1. InGaZnO$_{4}$ (amorphous), O atom (neighbours Ga at 1.90 Å (which has 5 O), Zn at 2.01 Å (5 O), In at 2.12 Å (6 O), Zn at 2.44 Å (4 O), In at 2.64 Å (6 O); 2.62 Å from the defect) at interstitial H (charge -1; as H on metal; nearest metals Zn at 1.6 Å, In at 2.1 Å, Zn at 2.8 Å, In at 3.0 Å and Ga at 3.3 Å): LAK on r2SCAN geometries (remark: such values missed their lab check; a learned potential made the glass; usually not the lowest form at this charge; the sign means little, as η is near 1) ¹⁷O quadrupolar coupling constant C_Q -2.66 MHz, quadrupolar asymmetry parameter η$_{Q}$ 0.95